DFT results

Formula  Space group  Case  Theory  Remark  Result
supported Sb_5 cluster on a single layer of MoTe<sub>2</sub>  -  without surface reaction  rev-vdW-DF2  the same calculation in r2SCAN+rVV10 missed its lab check  relative energy of the upright or heaped isomer with respect to the flat-lying isomer -0.76 eV
interstitial H in amorphous In-Si-Zn oxide (In:Si:Zn = 3:1:2)  -  145-atom sample no. 6  HISS + transition-state theory with r2SCAN prefactors  a learned potential made the glass; the activation energy is too high, to judge by measurements on In-Ga-Zn oxides  log10 of the defect diffusion coefficient in cm²/s at 100 °C, with the Fermi level at the CBM and trapping at charge -1 -19.1; log10 of the defect diffusion coefficient in cm²/s at 200 °C, with the Fermi level at the CBM and trapping at charge -1 -15.2; log10 of the defect diffusion coefficient in cm²/s at 300 °C, with the Fermi level at the CBM and trapping at charge -1 -12.8; log10 of the defect diffusion coefficient in cm²/s at 400 °C, with the Fermi level at the CBM and trapping at charge -1 -11.1
amorphous In-Zn oxide (In:Zn = 1:5)  -  Zn atom (neighbours O at 1.87, 1.93 and 2.15 Å; H at 1.76 Å; nearest metal Zn at 2.58 Å; 1.76 Å from the defect) at an O vacancy holding one H (charge -1; as H on metal; the missing O was bonded to 4 Zn; nearest metals Zn at 1.9 Å, Zn at 1.9 Å, Zn at 2.0 Å, Zn at 2.5 Å and In at 3.0 Å)  HSE06 on r2SCAN geometries  such values missed their lab check; a learned potential made the glass; it may ionize in a larger cell; metals trap two of the electrons, and in HSE06 such forms are almost never as stable as charge +1  C_Q(⁶⁷Zn) -28.3 MHz; EFG asymmetry parameter η 0.76
bare Ta(110)  -  ordered monolayer of the sulfonic acid C8H18O3S (R-SO3H → RSO3* + ½ H2, R = octyl), 5.21 molecules per nm², 2 per cell  rev-vdW-DF2  this kind of calculation missed its lab check  coating thickness t (highest atom of the surface before coating to highest atom of the monolayer, H ignored) 12.4 Å
amorphous In-Ga oxide (In:Ga = 1:1)  -  O atom (of those within 4 Å) whose 1s level changes most at an O vacancy (charge +2)  r2SCAN with half a core hole  such values missed their lab check; a learned potential made the glass; some sites aren't minima in HSE06; some sites include a lasting rearrangement of the glass  centroid of the O K-edge X-ray absorption spectrum between 528 and 548 eV, broadened by 1 eV, aligned to the experimental peak of ZnO and averaged over the 3 sites where O is coordinated by 4 In 538.33 eV; centre of gravity of the oxygen K-edge absorption spectrum in the range 528–548 eV (broadened by 1 eV, calibrated to the experimental ZnO peak), mean for the 9 sites with 1 In and 2 Ga nearest neighbours 539.16 eV; mean shift of the O K-edge absorption onset relative to the same atom in the defect-free structure (38 sites) -0.05 eV; defect-induced shift of the O K-edge XAS onset for the same atom (lowest of 38 sites) -1.17 eV; change in onset energy of an atom's O K-edge absorption on introducing the defect, highest of 38 sites 0.78 eV; site-to-site variation in the shift of the oxygen K-edge onset (1σ, 38 sites) 0.50 eV
cubic Zn<sub>4</sub>SeS<sub>3</sub>  P-43m, #215  ruthenium at an interstitial site (Ru<sub>i</sub>), atomically ordered alloy, growth limit most favourable to defect formation, ruthenium chemical potential of 0 eV measured from the element  r2SCAN with HSE06 band edges  a lower state may be missing; an unsure finite-size correction; not checked against measurements  formation energy (charge +3, Fermi level at VBM) 1.11 eV
c-Si  -  substitutional tungsten atom (WSi), charge -1, spin 1/2, about D2d symmetry, nucleus: Si with 4 Si at 2.35 to 2.36 Å, 3.87 Å from the atom with the most spin, mean of 4 alike  hybrid DFT (HSE06)  the isotropic part lacks core polarization  weakest principal silicon-29 hyperfine coupling -39.1 MHz; ²⁹Si A-tensor principal component of second-largest magnitude -39.2 MHz; largest-magnitude principal value of the ²⁹Si hyperfine tensor -45.6 MHz
H⁺ release on reaction of aqueous [Ta(C<sub>4</sub>H<sub>3</sub>O<sub>6</sub>)(OH)<sub>3</sub>]⁻ with H<sub>2</sub>O to form [Ta(C<sub>4</sub>H<sub>3</sub>O<sub>6</sub>)(OH)<sub>4</sub>]²⁻  -  ligand, in any protonation state: L-tartrate  r2SCAN-D4/SMD//B3LYP-D4 with 12 explicit outer waters  the same calculation in ωB97M-V/SMD missed its lab check; the method's mean absolute error on like measurements is 2.6 log units  acid dissociation constant (pKa) at 25 °C 7.5
ZnF<sub>2</sub>(110) with an extra ZnF<sub>2</sub> formula unit  -  ligand transfer F* + Al(CH3)3 → CH3* + AlF(CH3)2, which hands CH3 to the added Zn atom (originally bonded to 5 F), in-plane supercell area: 1.65 nm2  ωB97M-V//r2SCAN+rVV10  r2SCAN+rVV10 missed its lab check on barriers; a surface atom is also pulled from its site; no saddle was found; the barrier from the intact adsorbed state is unknown  highest overall barrier between any state and a later state, with the desorption step counted 2.09 eV
SiO<sub>2</sub> (amorphous, surface OH: 4.1 nm⁻²)  -  band of the bend of OH bonded to Si (mixed with the Si-O stretch of OH bonded to Si; motion of the slab's own bonds; the 2nd highest in wavenumber of 3 such; one mode per cell) at the reacting site before the step O-H* + (O)2Hf(C5H5)(NMe2)* → (O)3Hf(C5H5)* + HNMe2 (earlier: HfCp(NMe2)3 binds at O-H and loses NMe2 as HNMe2, then the grafted group loses NMe2 as HNMe2 to another O-H), slab model with a cell area of 1.5 nm²  DFT-PBEsol  not checked against measurements; one small patch, and a learned potential made the glass  IR intensity per cell with the field normal to the surface 4.1 km/mol
tetragonal (P42/nmc) Hf0.5Zr0.5O2 with Gd on 12.5% of the cation sites and compensating vacancies on 3.12% of the O sites  -  clamped to the polar phase's (111) plane at 0% biaxial strain, in its own lowest orientation, one quasi-random Hf14Zr14Gd4O62 cell  HSE06 on r2SCAN+rVV10 geometries  not checked against measurements; the tetragonal cell is distorted, and is tetragonal only on average; nearer to cubic than to tetragonal; 4f levels left out  energy of the highest filled state with respect to the polar Pca2_1 film's, with the anions as the alignment reference -0.03 eV; conduction band minimum relative to that of the polar Pca21 film (aligned at the anions) 0.28 eV
o-HfO<sub>2</sub>  Pca2<sub>1</sub>, #29  scandium-for-hafnium substitution (ScHf), charge 0, spin 1/2, about C1 symmetry, nucleus: O with 1 Sc at 2.16 Å and 2 Hf at 2.24 to 2.25 Å, with the most spin  PBEsol on HSE06 geometries  a lower, rearranged state exists; the electron may be partly the host's own  ¹⁷O isotropic hyperfine coupling constant -21.9 MHz; anisotropic ¹⁷O hyperfine coupling constant b (A∥ = a + 2b) -79.8 MHz; oxygen-17 quadrupole coupling constant (QCC) -8.08 MHz; site spin magnetisation (Voronoi-cell integration) 0.540 electrons
clean Ge(111)-2×2 with adatoms  -  reaction SiH2Br2(g) → SiH2Br* + Br* (dissociative adsorption; SiH2Br goes to the Ge rest atom and Br to the Ge adatom) at an adatom and the nearest rest atom (bare Ge and bare Ge), 1.66 nm² cell  rev-vdW-DF2//r2SCAN+rVV10  r2SCAN+rVV10 missed its lab check on barriers  energy barrier measured from the adsorbed state 0.32 eV; E<sub>TS</sub> − E(separated reactants) -0.11 eV; reverse barrier 0.95 eV; overall reaction barrier, maximum energy rise from any state to a subsequent state 0.32 eV
(CH<sub>3</sub>)<sub>3</sub>CN dissociation step Mo((CH<sub>3</sub>)<sub>3</sub>CN)2(N(CH<sub>3</sub>)<sub>2</sub>)2* → Mo((CH<sub>3</sub>)<sub>3</sub>CN)(N(CH<sub>3</sub>)<sub>2</sub>)2* + (CH<sub>3</sub>)<sub>3</sub>CN* on Mo(110), CH<sub>3</sub> precoverage 5.7 nm⁻²  -  periodic surface cell of 1.75 square nanometres  rev-vdW-DF2  this method missed its lab check on clean surfaces' barriers; getting through the layer probably has a higher barrier  activation barrier relative to the adsorbed reactant 0.79 eV; TS energy vs. gas-phase reactant -0.04 eV
inward diffusion of N at the Al-terminated Al3Ta(110) surface  -  1.4 N atoms/nm², from its most stable site up to 2.15 Å deep to that 2.15 to 5 Å deep  RPBE + harmonic transition-state theory on rescaled rev-vdW-DF2 geometries and vibrations  not checked against measurements  base-10 logarithm of the rate constant in s⁻¹ at 200 °C -0.3; base-10 logarithm of the rate constant in s⁻¹ at 300 °C 2.0; base-10 logarithm of the rate constant in s⁻¹ at 400 °C 3.6
CH<sub>3</sub>CH(CH<sub>3</sub>)OH* → CH<sub>3</sub>CH(CH<sub>3</sub>)O* + H*, Rh(111), 2.5 Me-amd nm⁻² precoverage  -  1.57 nm² cell, Me-amd: N,N'-dimethylacetamidinate  harmonic transition-state theory on rev-vdW-DF2  this method missed its lab check on clean surfaces' barriers; any barrier to entering the layer is left out; may be too fast, as any rise to the separated fragments isn't counted  base-10 logarithm of the reaction probability per incident gas molecule at 300 °C, if not blocked by the layer -2.2